DFT results

optB86b-vdW predicts that Hg$_{2}$Sn$_{2}$BiAs$_{3}$ (#5) (remark: doubtful: it includes the strain energy of another functional's geometry) has an enthalpy of formation of 0.1 eV per atom.

r²SCAN+rVV10 predicts that Hf$_{2}$TiSe$_{6}$ (#12) has an enthalpy of formation of -1.5 eV per atom.

PET-OMAD-S (machine-learned potential) predicts that Hf2NbAlC4 (Pmmm) has an enthalpy of formation of -0.5 eV per atom.

r²SCAN gives β-cristobalite AlPO$_{4}$ an enthalpy of formation of -2.9 eV per atom. Experiment gives AlPO4 (phase not stated) a formation enthalpy of -1733.8 kJ/mol (single crystal, 298 K).